initially clean Ge(100)-p(2×2) (asymmetric dimers) with 4.7 HF/nm² added, recoil ejection of H from the surface, single trajectory, H bonded to 1 surface Ge atom and 0.16 Å lower than the highest atom, given 3.387 eV of kinetic energy along the outward normal, 1.28 nm² supercell, T = 0 K | r²SCAN molecular dynamics | restoring force on H at 2.25 fs: 2.93 eV/Å | restoring force on H at 5.37 fs: 1.66 eV/Å | restoring force on H at 10.31 fs: 0.61 eV/Å | restoring force on H at 16.32 fs: 0.26 eV/Å